DFT results

Na$_4$Mg$_3$H$_{10}$ [I4/mmm]
functional: r2SCAN
bulk over shear modulus: 1.27
longitudinal sound speed: 7.11 km/s
transverse sound speed: 4.41 km/s
mean sound speed: 4.86 km/s
Debye temperature: 639 K
minimum lattice thermal conductivity: 1.7 W/(m K)

YPd$_5$Si [P4/mmm]
functional: r2SCAN
states at the Fermi level: 0.14 per eV per atom

MoMnPt$_6$ [P4/mmm]
functional: r2SCAN
unscreened plasma energy of free electrons: 3.74 eV
least unscreened plasma energy over polarisations: 2.79 eV
plasmonic quality −ε1/ε2 at 633 nm: 0.05
sunlight absorbed by an opaque piece: 34 %
daylight through a 10 nm film: 11 %
width of hyperbolic range: 0.00 eV

2H-CrSe$_2$
functional: r2SCAN+rVV10
electron density of states mass: 3.0 m_e
effective density of conduction states at 300 K: 1.3e+20 per cm³
distance to the next conduction band of its spin: 0.00 eV
hole mass: 1.1 m_e
hole density of states mass: 2.8 m_e
effective density of valence states at 300 K: 1.2e+20 per cm³